| Crystal | Case | Functional | Remark | d_min(Cl–Si), adsorbate Cl to surface Si [angstrom] |
|---|---|---|---|---|
| adsorbed Cl atom on the Si-terminated (111) surface of NiSi2 carrying 13.0 preadsorbed Si per nm² | A = 1.15 nm² | rev-vdW-DF2 | - | 2.10 |
| atomic chlorine on the Si-terminated (011) surface of PtSi (lattice axes b < a < c), precovered with 6.3 Cl atoms per nm² | A = 1.58 nm² | rev-vdW-DF2 | the layer rearranges into a higher form than its reference, and a lower one may exist | 2.07 |